Calculated properties

compound; space group; case; method; remark; result
monoclinic Ca2NbN3; C2/c; V_{N} center, 8f lattice site located at 0.14, 0.44, 0.06; HSE06; further charges may be stable; "(3+/2+) charge transition level above the VBM 0.51 eV; (3+/2+) charge transition level below the CBM 1.54 eV; (2+/1+) charge transition level above the VBM 1.18 eV; (2+/1+) charge transition level below the CBM 0.87 eV"
tetragonal TiV2N (101) surface; P4/nmm; TiV-terminated, with N beneath; r2SCAN; -; direction-averaged surface stress (tensile positive) 1.1 N/m
tetragonal Hf2CuAu (101) surface; P4mm; Cu-terminated, with Au beneath; r2SCAN; -; WF 4.26 eV
Gd0.5Y1.5O3; Ia-3; random substitutional alloy; r2SCAN; -; "mixing enthalpy 1.4 meV atom⁻¹; alloy interaction parameter 0.019 eV per shared site; spin magnetisation per atom 0.00 Bohr magnetons per atom; theoretical density 5.71 g/cc; deviation from Vegard's law, (V − V_Vegard)/V_Vegard 0.0 %"
coesite (silicon dioxide); -; Si_{i} center; DD-RSH-CAM; -; "(1+/0) charge transition level above the VBM 6.17 eV; (1+/0) charge transition level below the CBM 4.34 eV; (0/1−) charge transition level above the VBM 8.20 eV; (0/1−) charge transition level below the CBM 2.32 eV; (1−/2−) charge transition level above the VBM 8.90 eV; (1−/2−) charge transition level below the CBM 1.61 eV"
triclinic Cs4Re6(CN)4S9 (100) surface; P-1; terminated by 2 N, with 2 Cs beneath; r2SCAN+rVV10; -; direction-averaged surface stress (tensile positive) 0.1 N/m
simple cubic elemental bismuth (100) surface; -; Bi-terminated, with Bi beneath; r2SCAN+rVV10; -; outward relaxation of surface Bi atoms relative to the slab center -0.13 Å
Ni3Si; Pm-3m; (110) surface, ending in half a plane of Ni over NiSi; r2SCAN; -; outward relaxation of surface Ni atoms relative to the slab center -0.17 Å
rhombohedral Na2Mn3Cl8 (10-11) surface; R-3m; terminated by half a plane of Cl, with Mn beneath and, on the other side, terminated by half a plane of Cl, with Na beneath; r2SCAN+U; -; "mean surface energy γ 0.30 J m-2; ESS − EV (filled surface states) 0.33 eV; mean tensile surface stress averaged over in-plane directions 0.2 N/m"
Sr3SnAs4; Pnma; S on As's site, site 4c at 0.18 0.25 0.79; r2SCAN+rVV10 with HSE06 band edges; further charges may be stable; "no. of unpaired electrons for defect charge +1 0.00; no. of unpaired electrons for defect charge 0 1"
triclinic samarium orthoborate (SmBO3); P-1; (010)-oriented surface, O-terminated, with O and SmB beneath, from the bulk band edges; HSE06; 4f levels left out; ionization potential 8.39 eV
rhombohedral CdInAsS; R3m; Li_{Cd} center, in the growth regime where the defect forms most readily; r2SCAN+rVV10 with HSE06 band edges; -; formation energy with the Fermi level at midgap 0.61 eV
orthorhombic ThP2 (001) surface; Pnma; ThP-terminated, with P beneath; r2SCAN; -; outward relaxation of surface P atoms relative to the slab center -0.05 Å
tetragonal Ag6GeO4(SO4); I41/amd; V_{O}⁰ center, O-rich environment, lattice site 16h, frac. coords 0 0.04 0.82; r2SCAN; -; "unrelaxed E_form 2.77 eV; ΔM_net 0.0 Bohr magnetons"
triclinic Sr5Mo2N7 (010) surface; P-1; Sr-terminated, with N and N beneath; r2SCAN; -; calculated electronic band gap of the surface 0.69 eV
tetragonal SrRh2F11 (101) surface; I4/mcm; F-terminated, with F beneath, from the bulk band edges; r2SCAN; -; CBM depth below vacuum 7.76 eV